At the r2SCAN meta-GGA level, orthorhombic sodium gold germanide (NaAuGe) (Imm2, orthorhombic) (structure optimized with r2SCAN, axes chosen so that c > b > a) shows a G/A (ballistic) across (001) of 0.386 ×10¹⁵ S/m², a G/A (ballistic) across (100) of 0.507 ×10¹⁵ S/m², a G/A (ballistic) across (010) of 0.278 ×10¹⁵ S/m², a G/A (ballistic) across (110) of 0.449 ×10¹⁵ S/m², a G/A (ballistic) across (101) of 0.485 ×10¹⁵ S/m² and a G/A (ballistic) across (011) of 0.341 ×10¹⁵ S/m². At the DFT (PBEsol) level, cubic lanthanum ruthenium antimonide (LaRu$_4$Sb$_{12}$) (Im$\bar{3}$, cubic) (at the r2SCAN equilibrium geometry) shows a G/A (ballistic) across (001) of 0.197 ×10¹⁵ S/m², a G/A (ballistic) across (110) of 0.201 ×10¹⁵ S/m² and a G/A (ballistic) across (111) of 0.204 ×10¹⁵ S/m². According to r2SCAN meta-GGA, hexagonal LaNiZn intermetallic (P$\bar{6}$2m, hexagonal) (at the r2SCAN equilibrium geometry) has a G/A (ballistic) across (0001) of 0.609 ×10¹⁵ S/m², a G/A (ballistic) across (10$\bar{1}$0) of 0.407 ×10¹⁵ S/m², a G/A (ballistic) across (11$\bar{2}$0) of 0.408 ×10¹⁵ S/m² and a G/A (ballistic) across (10$\bar{1}$1) of 0.587 ×10¹⁵ S/m². According to TASK, cubic calcium (Im$\bar{3}$m, cubic) (remark: not checked against measurements; the lattice has imaginary phonons at 295 K in one or more functionals) has a G/A (ballistic) across (001) of 0.648 ×10¹⁵ S/m², a G/A (ballistic) across (110) of 0.629 ×10¹⁵ S/m², a G/A (ballistic) across (111) of 0.615 ×10¹⁵ S/m² and an orientation-averaged ballistic conductance per unit area of 0.633 ×10¹⁵ S/m². According to DFT (PBEsol), orthorhombic HfAu$_3$ intermetallic (Pmmn, orthorhombic) (r2SCAN-optimized geometry with lattice parameters a < c < b) has a G/A (ballistic) across (111) of 0.509 ×10¹⁵ S/m². According to LAK, orthorhombic lutetium cobalt carbide (LuCoC$_2$) (Amm2, orthorhombic) (structure optimized with r2SCAN, axes chosen so that c > b > a) has a G/A (ballistic) across (111) of 0.389 ×10¹⁵ S/m². According to HSE06 hybrid DFT, orthorhombic hafnium nickel germanide (HfNiGe) (Pnma, orthorhombic) (geometry optimized at the r²SCAN level, axis convention b < a < c) (remark: its Fermi surface is small, so slight doping could change this greatly) has a G/A (ballistic) across (001) of 0.0405 ×10¹⁵ S/m², a G/A (ballistic) across (100) of 0.0312 ×10¹⁵ S/m², a G/A (ballistic) across (010) of 0.0626 ×10¹⁵ S/m², a G/A (ballistic) across (110) of 0.0576 ×10¹⁵ S/m², a G/A (ballistic) across (101) of 0.0391 ×10¹⁵ S/m² and a G/A (ballistic) across (011) of 0.0594 ×10¹⁵ S/m². According to DFT (PBEsol), tetragonal B$_2$SiV$_5$ (I4/mcm, tetragonal) (at the r2SCAN equilibrium geometry) has a G/A (ballistic) across (001) of 0.465 ×10¹⁵ S/m², a G/A (ballistic) across (100) of 0.438 ×10¹⁵ S/m², a G/A (ballistic) across (110) of 0.432 ×10¹⁵ S/m², a G/A (ballistic) across (101) of 0.438 ×10¹⁵ S/m² and a G/A (ballistic) across (111) of 0.439 ×10¹⁵ S/m². At the r2SCAN + spin-orbit coupling level, orthorhombic scandium osmium boride (ScOsB$_2$) (Pnma, orthorhombic) (geometry optimized at the r²SCAN level, axis convention b < a < c) shows a G/A (ballistic) across (001) of 0.174 ×10¹⁵ S/m², a G/A (ballistic) across (100) of 0.184 ×10¹⁵ S/m², a G/A (ballistic) across (010) of 0.188 ×10¹⁵ S/m², a G/A (ballistic) across (110) of 0.196 ×10¹⁵ S/m², a G/A (ballistic) across (101) of 0.182 ×10¹⁵ S/m² and a G/A (ballistic) across (011) of 0.180 ×10¹⁵ S/m². According to DFT (PBEsol), tetragonal ZrIn$_3$ intermetallic (I4/mmm, tetragonal) (at the r2SCAN equilibrium geometry) has a G/A (ballistic) across (001) of 0.245 ×10¹⁵ S/m², a G/A (ballistic) across (100) of 0.385 ×10¹⁵ S/m², a G/A (ballistic) across (110) of 0.389 ×10¹⁵ S/m², a G/A (ballistic) across (101) of 0.380 ×10¹⁵ S/m² and a G/A (ballistic) across (111) of 0.385 ×10¹⁵ S/m². According to DFT (PBEsol), orthorhombic tungsten nickel boride (W$_2$NiB$_2$) (Immm, orthorhombic) (structure optimized with r2SCAN, axes chosen so that c > b > a) has a G/A (ballistic) across (111) of 0.438 ×10¹⁵ S/m². At the DFT (PBEsol) level, cubic Li$_2$AuSn intermetallic (F$\bar{4}$3m, cubic) (at the r2SCAN equilibrium geometry) shows a G/A (ballistic) across (001) of 0.628 ×10¹⁵ S/m², a G/A (ballistic) across (110) of 0.621 ×10¹⁵ S/m² and a G/A (ballistic) across (111) of 0.633 ×10¹⁵ S/m². According to r2SCAN meta-GGA, tetragonal lanthanum osmium silicide (LaOsSi$_3$) (I4mm, tetragonal) (at the r2SCAN equilibrium geometry) has a G/A (ballistic) across (001) of 0.523 ×10¹⁵ S/m², a G/A (ballistic) across (100) of 0.368 ×10¹⁵ S/m², a G/A (ballistic) across (110) of 0.354 ×10¹⁵ S/m², a G/A (ballistic) across (101) of 0.400 ×10¹⁵ S/m² and a G/A (ballistic) across (111) of 0.374 ×10¹⁵ S/m². At the TASK level, tetragonal calcium nickel silicide (CaNi$_2$Si$_2$) (I4/mmm, tetragonal) (remark: not checked against measurements) shows a G/A (ballistic) across (001) of 0.635 ×10¹⁵ S/m², a G/A (ballistic) across (100) of 0.832 ×10¹⁵ S/m², a G/A (ballistic) across (110) of 0.796 ×10¹⁵ S/m², a G/A (ballistic) across (101) of 0.828 ×10¹⁵ S/m², a G/A (ballistic) across (111) of 0.807 ×10¹⁵ S/m² and an orientation-averaged ballistic conductance per unit area of 0.790 ×10¹⁵ S/m². At the LAK level, Heusler AlNi$_2$Zr (at the r2SCAN equilibrium geometry) (remark: the lattice has imaginary phonons at 295 K in one or more functionals) shows a G/A (ballistic) across (001) of 0.686 ×10¹⁵ S/m², a G/A (ballistic) across (110) of 0.768 ×10¹⁵ S/m² and a G/A (ballistic) across (111) of 0.828 ×10¹⁵ S/m². According to DFT (PBEsol), δ-Al$_3$Pd$_2$ (remark: not checked against measurements) has a G/A (ballistic) across (0001) of 0.455 ×10¹⁵ S/m², a G/A (ballistic) across (10$\bar{1}$0) of 0.566 ×10¹⁵ S/m², a G/A (ballistic) across (11$\bar{2}$0) of 0.556 ×10¹⁵ S/m², a G/A (ballistic) across (10$\bar{1}$1) of 0.540 ×10¹⁵ S/m² and an orientation-averaged ballistic conductance per unit area of 0.531 ×10¹⁵ S/m². At the r2SCAN + spin-orbit coupling level, hexagonal Au$_2$InGa$_2$ intermetallic (P6$_3$/mmc, hexagonal) (remark: not checked against measurements) shows a G/A (ballistic) across (0001) of 0.429 ×10¹⁵ S/m², a G/A (ballistic) across (10$\bar{1}$0) of 0.655 ×10¹⁵ S/m², a G/A (ballistic) across (11$\bar{2}$0) of 0.668 ×10¹⁵ S/m², a G/A (ballistic) across (10$\bar{1}$1) of 0.642 ×10¹⁵ S/m² and an orientation-averaged ballistic conductance per unit area of 0.583 ×10¹⁵ S/m². According to r2SCAN meta-GGA, orthorhombic Lu$_3$Os intermetallic (Pnma, orthorhombic) (relaxed using the r2SCAN functional, c the shortest axis and b the longest) has a G/A (ballistic) across (001) of 0.222 ×10¹⁵ S/m², a G/A (ballistic) across (100) of 0.205 ×10¹⁵ S/m², a G/A (ballistic) across (010) of 0.250 ×10¹⁵ S/m², a G/A (ballistic) across (110) of 0.222 ×10¹⁵ S/m², a G/A (ballistic) across (101) of 0.218 ×10¹⁵ S/m² and a G/A (ballistic) across (011) of 0.225 ×10¹⁵ S/m². At the HSE06 hybrid DFT level, orthorhombic tantalum ruthenium boride (TaRuB) (Pmma, orthorhombic) (structure optimized with r2SCAN, axes chosen so that a > c > b) shows a G/A (ballistic) across (001) of 0.181 ×10¹⁵ S/m², a G/A (ballistic) across (100) of 0.319 ×10¹⁵ S/m², a G/A (ballistic) across (010) of 0.786 ×10¹⁵ S/m², a G/A (ballistic) across (110) of 0.761 ×10¹⁵ S/m², a G/A (ballistic) across (101) of 0.232 ×10¹⁵ S/m² and a G/A (ballistic) across (011) of 0.706 ×10¹⁵ S/m². At the r2SCAN meta-GGA level, Zr5Sn3S (P63/mcm) (r2SCAN structure) shows a G/A (ballistic) across (0001) of 0.330 ×10¹⁵ S/m², a G/A (ballistic) across (10$\bar{1}$0) of 0.187 ×10¹⁵ S/m², a G/A (ballistic) across (11$\bar{2}$0) of 0.193 ×10¹⁵ S/m² and a G/A (ballistic) across (10$\bar{1}$1) of 0.293 ×10¹⁵ S/m². According to LAK, orthorhombic LuSn$_2$ intermetallic (Cmcm, orthorhombic) (relaxed using the r2SCAN functional, c the shortest axis and b the longest) has a G/A (ballistic) across (001) of 0.577 ×10¹⁵ S/m², a G/A (ballistic) across (100) of 0.491 ×10¹⁵ S/m², a G/A (ballistic) across (010) of 0.417 ×10¹⁵ S/m², a G/A (ballistic) across (110) of 0.484 ×10¹⁵ S/m², a G/A (ballistic) across (101) of 0.521 ×10¹⁵ S/m² and a G/A (ballistic) across (011) of 0.577 ×10¹⁵ S/m². According to r2SCAN + spin-orbit coupling, orthorhombic Pt$_5$Al$_3$ intermetallic (Pbam, orthorhombic) (relaxed using the r2SCAN functional, c the shortest axis and b the longest) has a G/A (ballistic) across (111) of 0.338 ×10¹⁵ S/m². At the DFT (PBEsol) level, orthorhombic lutetium nickel boride (LuNiB$_4$) (Pbam, orthorhombic) (relaxed using the r2SCAN functional, c the shortest axis and b the longest) shows a G/A (ballistic) across (111) of 0.538 ×10¹⁵ S/m². At the r2SCAN + spin-orbit coupling level, rocksalt tantalum carbide (at the r2SCAN equilibrium geometry) shows a G/A (ballistic) across (001) of 0.938 ×10¹⁵ S/m², a G/A (ballistic) across (110) of 1.07 ×10¹⁵ S/m² and a G/A (ballistic) across (111) of 1.14 ×10¹⁵ S/m².